DFT results

Crystal; Symmetry; System; Functional; Remark; Total magnetization of the cell [μ_B]
trigonal Ga2AlP3 (gallium aluminum phosphide); P3m1, #156; neutral Ga vacancy (V_Ga) (site 3 of 4), supercell size: 48 atoms; MS2; doubtful; 1.082